DFT results

## Ti2NbSi6 (space group C222)
DFT-r2SCAN results
Ti 3d PDOS per atom integrated over occupied states: 3.1
normalized first moment of the occupied Ti 3d projected density of states about E<sub>F</sub>: -1.82 eV
Nb 4d PDOS per atom integrated over occupied states: 4.6
normalized first moment of the occupied Nb 4d projected density of states about E<sub>F</sub>: -2.63 eV
Si 3p PDOS per atom integrated over occupied states: 2.7
normalized first moment of the occupied Si 3p projected density of states about E<sub>F</sub>: -3.88 eV

## gallogermanate iodide sodalite (Ga<sub>3</sub>Na<sub>4</sub>Ge<sub>3</sub>O<sub>12</sub>I)
DFT-r2SCAN results
Ga 4s PDOS per atom integrated over occupied states: 0.5
normalized first moment of the occupied Ga 4s projected density of states about the VBM: -6.09 eV
Ga 4p PDOS per atom integrated over occupied states: 0.8
normalized first moment of the occupied Ga 4p projected density of states about the VBM: -3.49 eV
Ge 4s PDOS per atom integrated over occupied states: 0.5
normalized first moment of the occupied Ge 4s projected density of states about the VBM: -7.20 eV

## Np<sub>3</sub>PbCs<sub>2</sub>S<sub>8</sub> (space group R3m, no. 160)
r2SCAN+rVV10 results
Cs 5p PDOS per atom integrated over occupied states: 6.0
normalized first moment of the occupied Cs 5p projected density of states about the VBM: -8.00 eV
Pb 6s PDOS per atom integrated over occupied states: 1.9
normalized first moment of the occupied Pb 6s projected density of states about the VBM: -7.30 eV
Pb 6p PDOS per atom integrated over occupied states: 1.6
Np 6d PDOS per atom integrated over occupied states: 2.3

## Pd<sub>2</sub>NiCa<sub>2</sub> (space group Immm, no. 71)
DFT-r2SCAN results
Ni 3d PDOS per atom integrated over occupied states: 9.0
normalized first moment of the occupied Ni 3d projected density of states about E<sub>F</sub>: -1.08 eV
Pd 4d PDOS per atom integrated over occupied states: 9.6
normalized first moment of the occupied Pd 4d projected density of states about E<sub>F</sub>: -3.08 eV

## La6Ir2TeSe3 (space group C2/m)
r2SCAN+rVV10 results
La 5d PDOS per atom integrated over occupied states: 2.0
normalized first moment of the occupied La 5d projected density of states about E<sub>F</sub>: -2.96 eV
La 4f PDOS per atom integrated over occupied states: 0.2
normalized first moment of the occupied La 4f projected density of states about E<sub>F</sub>: -2.47 eV
Ir 5d PDOS per atom integrated over occupied states: 8.0
normalized first moment of the occupied Ir 5d projected density of states about E<sub>F</sub>: -2.65 eV

## Pr2ZrSe5 (space group Pnma)
DFT-r2SCAN results
Pr 5d PDOS per atom integrated over occupied states: 1.8
Zr 4d PDOS per atom integrated over occupied states: 2.6
Se 4p PDOS per atom integrated over occupied states: 4.6
normalized first moment of the occupied Se 4p projected density of states about the VBM: -2.53 eV

## EuKPO<sub>4</sub> (space group Pnma, no. 62)
DFT-r2SCAN results
K 3p PDOS per atom integrated over occupied states: 5.9
normalized first moment of the occupied K 3p projected density of states about the VBM: -15.91 eV
Eu 5d PDOS per atom integrated over occupied states: 0.8
normalized first moment of the occupied Eu 5d projected density of states about the VBM: -7.27 eV
Eu 4f PDOS per atom integrated over occupied states: 7.0
normalized first moment of the occupied Eu 4f projected density of states about the VBM: -0.09 eV

## Ru<sub>3</sub>Ba<sub>8</sub>N<sub>8</sub> (space group C2/m, no. 12)
DFT-r2SCAN results
Ba 5p PDOS per atom integrated over occupied states: 6.0
normalized first moment of the occupied Ba 5p projected density of states about E<sub>F</sub>: -13.90 eV
Ru 4d PDOS per atom integrated over occupied states: 6.5
normalized first moment of the occupied Ru 4d projected density of states about E<sub>F</sub>: -3.81 eV
N 2p PDOS per atom integrated over occupied states: 4.3
normalized first moment of the occupied N 2p projected density of states about E<sub>F</sub>: -3.71 eV

## Np<sub>3</sub>GaNa<sub>3</sub>S<sub>8</sub> (space group R-3m, no. 166)
DFT-r2SCAN results
Ga 4s PDOS per atom integrated over occupied states: 1.0
normalized first moment of the occupied Ga 4s projected density of states about E<sub>F</sub>: -7.27 eV
Ga 4p PDOS per atom integrated over occupied states: 1.6
Np 6d PDOS per atom integrated over occupied states: 2.0
Np 5f PDOS per atom integrated over occupied states: 4.1
normalized first moment of the occupied Np 5f projected density of states about E<sub>F</sub>: -0.90 eV

## Zn<sub>4</sub>Rh<sub>5</sub>Mn (space group P4/mmm, no. 123)
DFT-r2SCAN results
Mn 3d PDOS per atom integrated over occupied states: 5.5
normalized first moment of the occupied Mn 3d projected density of states about E<sub>F</sub>: -2.73 eV
Rh 4d PDOS per atom integrated over occupied states: 8.7
normalized first moment of the occupied Rh 4d projected density of states about E<sub>F</sub>: -2.10 eV
Zn 3d PDOS per atom integrated over occupied states: 10
normalized first moment of the occupied Zn 3d projected density of states about E<sub>F</sub>: -6.74 eV

## In<sub>3</sub>Ag<sub>2</sub>La (space group Immm, no. 71)
DFT-r2SCAN results
La 5d PDOS per atom integrated over occupied states: 2.3
normalized first moment of the occupied La 5d projected density of states about E<sub>F</sub>: -2.19 eV
La 4f PDOS per atom integrated over occupied states: 0.2
normalized first moment of the occupied La 4f projected density of states about E<sub>F</sub>: -1.38 eV
Ag 4d PDOS per atom integrated over occupied states: 9.7
normalized first moment of the occupied Ag 4d projected density of states about E<sub>F</sub>: -5.18 eV

## C<sub>20</sub>H<sub>22</sub>CuO<sub>4</sub> (space group P-1, no. 2)
r2SCAN+rVV10 results
Cu 3d PDOS per atom integrated over occupied states: 9.2
normalized first moment of the occupied Cu 3d projected density of states about the VBM: -2.35 eV
H 1s PDOS per atom integrated over occupied states: 0.7
normalized first moment of the occupied H 1s projected density of states about the VBM: -5.41 eV
C 2p PDOS per atom integrated over occupied states: 2.8
normalized first moment of the occupied C 2p projected density of states about the VBM: -5.35 eV